formula & system & theory & remark & Hf 4f7/2 XPS binding energy referred to the vacuum level of the surface before adsorption and calibrated to a single measured peak [eV] \\
\hline
amorphous HfO2 with 6.7 OH per nm² & surface Hf atom (bonded to 6 O, and to N of the adsorbate; 3.2 Å below the adsorbate-free surface's top heavy atom) beside intact adsorbed imidazole, coverage 0.84 per nm² & PBEsol ΔSCF on r2SCAN+rVV10 geometries & its lab check passed, but had no case like this; one small patch, and a learned potential made the glass; its calibration, in a metal, may not carry over; less sure for a transition metal in a compound & 20.41 \\
α-cristobalite SiO$_{2}$(101) slab with single (Q3) silanols at a coverage of 4.9 nm⁻² & Hf atom (in C12H29HfN3; bonded to 3 N, and to 2 O of the surface) of the adsorbed product of the step O-Hf(NEt2)3* + H → O-Hf(NEt2)2(NEtCHMe)* + H2 (earlier: Hf(NEt2)4 binds at O-H and loses NEt2 as HNEt2), adsorbed at a surface density of 0.61 × 10¹⁴ per cm² & HSE06 ΔSCF on r2SCAN+rVV10 geometries & its lab check passed, but had no case like this; its calibration, in a metal, may not carry over; the product may have lower forms; less sure for a transition metal in a compound & 20.81 \\
(0001) face of SiC (4H polytype) bearing one OH per uppermost Si atom & Hf atom (bonded to 4 F, and to 3 O of the surface) of intact adsorbed HfF4, adsorbed at a surface density of 1.02 × 10¹⁴ per cm² & HSE06 ΔSCF on r2SCAN+rVV10 geometries & its lab check passed, but had no case like this; an idealized termination; its calibration, in a metal, may not carry over; less sure for a transition metal in a compound & 22.04 \\
Si$_{3}$N$_{4}$(0001) (β phase, NH$_{2}$: 6.0 nm⁻², NH: 6.0 nm⁻²) & Hf atom (in HfI3; bonded to 3 I, and to 4 N of the surface) of the adsorbed product of the step N-H* + HfI4 → N-HfI3* + HI, adsorbed at a surface density of 0.67 × 10¹⁴ per cm² & PBEsol ΔSCF on r2SCAN+rVV10 geometries & its lab check passed, but had no case like this; its calibration, in a metal, may not carry over; the product may have lower forms; less sure for a transition metal in a compound & 19.81 \\